First-principles data

Calculations on the gas-phase protolysis Cu(dmap)2 + N2H4 → Cu(NH2NH)(dmap) + Hdmap (Hdmap: 1-dimethylamino-2-propanol, dmap: 1-dimethylamino-2-propoxide) with ωB97X-D3(BJ) yield an entropy of activation at 298 K with respect to the free reactants (doublet channel, 1 bar standard state) of -180.0 J/(mol K) and a ZPE(TS) − ΣZPE(isolated reactants) for the doublet path of -4.5 kJ mol⁻¹. With ωB97X-D3(BJ), we obtain for the gas-phase abstraction Ga(C2H5)3 + NH2 → Ga(CH3CH)(C2H5)2 + NH3 an entropy of activation at 298 K with respect to the free reactants (doublet channel, 1 bar standard state) of -151.6 J/(mol K) and a ZPE(TS) − ΣZPE(isolated reactants) for the doublet path of 3.0 kJ mol⁻¹. Calculations on the metathesis reaction Al(C2H5)3 + SiCl(CH3)3 → Al(C2H5)2Cl + Si(CH2CH3)(CH3)3 in the gas phase with ωB97X-D3(BJ) yield a singlet TS entropy relative to isolated reactants (T = 298 K, p = 1 bar) of -201.9 J/(mol K) and a zero-point energy correction to the activation enthalpy from separated reactants (singlet pathway) of 9.8 kJ mol⁻¹. With ωB97X-D3(BJ), we obtain for the gas-phase protolysis NbH3Cp2 + CH3OH → NbH3(CH3O)Cp + CpH a singlet TS entropy relative to isolated reactants (T = 298 K, p = 1 bar) of -145.6 J/(mol K) and a zero-point energy correction to the activation enthalpy from separated reactants (singlet pathway) of -10.8 kJ mol⁻¹. Calculations on the gas-phase protolysis Ta(N(CH3)2)5 + CH3OH → Ta(N(CH3)2)4(CH3O) + HN(CH3)2 with ωB97X-D3(BJ) yield a singlet TS entropy relative to isolated reactants (T = 298 K, p = 1 bar) of -196.4 J/(mol K) and a zero-point energy correction to the activation enthalpy from separated reactants (singlet pathway) of 2.6 kJ mol⁻¹. With ωB97X-D3(BJ), we obtain for the gas-phase protonolysis SiI2(CH3)(N(CH3)2) + HI → SiI3N(CH3)2 + CH4 a singlet TS entropy relative to isolated reactants (T = 298 K, p = 1 bar) of -157.7 J/(mol K) and a zero-point energy correction to the activation enthalpy from separated reactants (singlet pathway) of 8.8 kJ mol⁻¹. With ωB97X-D3(BJ), we obtain for the metathesis reaction RhH(CO)4 + Ga(CH3)3 → Rh(CH3)(CO)4 + GaH(CH3)2 in the gas phase a singlet TS entropy relative to isolated reactants (T = 298 K, p = 1 bar) of -182.9 J/(mol K) and a zero-point energy correction to the activation enthalpy from separated reactants (singlet pathway) of 1.9 kJ mol⁻¹. Calculations on the gas-phase reaction SiHCl2OH + H2O → SiHCl(OH)2 + HCl with ωB97X-D3(BJ) yield a singlet TS entropy relative to isolated reactants (T = 298 K, p = 1 bar) of -161.6 J/(mol K) and a zero-point energy correction to the activation enthalpy from separated reactants (singlet pathway) of 8.3 kJ mol⁻¹. With ωB97X-D3(BJ), we obtain for the gas-phase oxidative addition Rh(C2H4)(acac) + CH4 -> RhH(C2H4)(acac)(CH3) (acac = acetylacetonate) (acac: acetylacetonate) a singlet TS entropy relative to isolated reactants (T = 298 K, p = 1 bar) of -144.5 J/(mol K) and a zero-point energy correction to the activation enthalpy from separated reactants (singlet pathway) of 1.3 kJ mol⁻¹. With ωB97X-D3(BJ), we obtain for the gas-phase protolysis Pt(CH3)3Cp + CH3C(O)OH → Pt(CH3C(O)O)(CH3)2Cp + CH4 a singlet TS entropy relative to isolated reactants (T = 298 K, p = 1 bar) of -188.6 J/(mol K) and a zero-point energy correction to the activation enthalpy from separated reactants (singlet pathway) of -9.6 kJ mol⁻¹. With ωB97X-D3(BJ), we obtain for the gas-phase reaction Hf(OH)3Cl + H2O → Hf(OH)4 + HCl a singlet TS entropy relative to isolated reactants (T = 298 K, p = 1 bar) of -141.0 J/(mol K) and a zero-point energy correction to the activation enthalpy from separated reactants (singlet pathway) of -5.4 kJ mol⁻¹. With ωB97X-D3(BJ), we obtain for the gas-phase reaction Ru(cyclo[CHCHCHCHN])(EtCp) + Si(NH2)4 → Ru(cyclo[CHCHCHCHN])(NHSi(NH2)3) + EtCpH (second reactant: a molecular model of an amino group; surface modeled: silicon nitride; EtCpH: 1-ethylcyclopentadiene) (remark: another of the model's groups binds in the highest saddle, which may lie too low) a singlet TS entropy relative to isolated reactants (T = 298 K, p = 1 bar) of -188.9 J/(mol K) and a zero-point energy correction to the activation enthalpy from separated reactants (singlet pathway) of -8.8 kJ mol⁻¹. With ωB97X-D3(BJ), we obtain for the gas-phase insertion pathway from VCl4 + SiF2 to V(SiClF2)Cl3 an entropy of activation at 298 K with respect to the free reactants (doublet channel, 1 bar standard state) of -139.2 J/(mol K) and a ZPE(TS) − ΣZPE(isolated reactants) for the doublet path of 1.6 kJ mol⁻¹. With ωB97X-D3(BJ), we obtain for RhCl3 + H2O → RhH(OH)Cl3 (gas phase, oxidative addition) (remark: a ground state's spin is unsure) a transition-state entropy relative to the separated reactants at 298 K and 1 bar for the triplet pathway of -137.1 J/(mol K) and a zero-point energy contribution to the activation enthalpy relative to the separated reactants on the triplet pathway of -2.6 kJ mol⁻¹. Calculations on the gas-phase reaction TaClI4 + HCl → TaCl2I3 + HI with ωB97X-D3(BJ) yield a singlet TS entropy relative to isolated reactants (T = 298 K, p = 1 bar) of -142.4 J/(mol K) and a zero-point energy correction to the activation enthalpy from separated reactants (singlet pathway) of -4.7 kJ mol⁻¹. With ωB97X-D3(BJ) (ωB97X-V for some structures), we obtain for the gas-phase silylation MoBr4 + SiH2Cl2 → Mo(SiHCl2)Br3 + HBr a transition-state entropy relative to the separated reactants at 298 K and 1 bar for the triplet pathway of -153.1 J/(mol K) and a zero-point energy contribution to the activation enthalpy relative to the separated reactants on the triplet pathway of -7.1 kJ mol⁻¹. With ωB97X-D3(BJ), we obtain for the gas-phase abstraction IrH(PF3)4 + CH3 → Ir(PF3)4 + CH4 an entropy of activation at 298 K with respect to the free reactants (doublet channel, 1 bar standard state) of -135.0 J/(mol K) and a ZPE(TS) − ΣZPE(isolated reactants) for the doublet path of 3.4 kJ mol⁻¹. With ωB97X-D3(BJ), we obtain for the gas-phase reaction Hf(MeCp)2(CH3)2 + cyclo[NHSiH2NHSiH2] → Hf(NHSiH2NHSiH2CH3)(MeCp)2(CH3) (second reactant: a molecular model of a silazane ring of two Si; surface modeled: silicon nitride) (remark: a structure keeps a stray imaginary mode) a singlet TS entropy relative to isolated reactants (T = 298 K, p = 1 bar) of -223.8 J/(mol K) and a zero-point energy correction to the activation enthalpy from separated reactants (singlet pathway) of 17.3 kJ mol⁻¹. With ωB97X-D3(BJ) (ωB97X-V for some structures), we obtain for the gas-phase protolysis Ru(CH3)Cp(CO)2 + HCOOH → Ru(HCOO)(CH3)(CO)2 + CpH a singlet TS entropy relative to isolated reactants (T = 298 K, p = 1 bar) of -177.2 J/(mol K) and a zero-point energy correction to the activation enthalpy from separated reactants (singlet pathway) of -11.8 kJ mol⁻¹. With ωB97X-D3(BJ), we obtain for the gas-phase ligand exchange Ru(C2H5)Cp(CO)2 + BCl3 → RuCpCl(CO)2 + BCl2CH2CH3 a singlet TS entropy relative to isolated reactants (T = 298 K, p = 1 bar) of -180.7 J/(mol K) and a zero-point energy correction to the activation enthalpy from separated reactants (singlet pathway) of 1.1 kJ mol⁻¹. Calculations on the gas-phase reaction HfCl4 + PH3 → Hf(PH2)Cl3 + HCl with ωB97X-D3(BJ) yield a singlet TS entropy relative to isolated reactants (T = 298 K, p = 1 bar) of -128.5 J/(mol K) and a zero-point energy correction to the activation enthalpy from separated reactants (singlet pathway) of -3.7 kJ mol⁻¹. Calculations on the gas-phase silylation reaction MoO2I2 + SiHCl3 → MoO2(SiCl3)I + HI with ωB97X-D3(BJ) yield a singlet TS entropy relative to isolated reactants (T = 298 K, p = 1 bar) of -157.8 J/(mol K) and a zero-point energy correction to the activation enthalpy from separated reactants (singlet pathway) of -8.2 kJ mol⁻¹. Calculations on the gas-phase protolysis Ti(NH2)2CpCl + NH3 → Ti(NH2)3Cp + HCl with ωB97X-D3(BJ) yield a singlet TS entropy relative to isolated reactants (T = 298 K, p = 1 bar) of -125.5 J/(mol K) and a zero-point energy correction to the activation enthalpy from separated reactants (singlet pathway) of -6.7 kJ mol⁻¹. With PBE0-D3(BJ), we obtain for the gas-phase reaction Al(CH3)Cl2 → AlCl + CH3Cl (remark: the same calculation in ωB97M-V missed its lab check on main-group barriers) a ΔS‡ at 298 K and 1 bar for one step of 7 J/(mol K).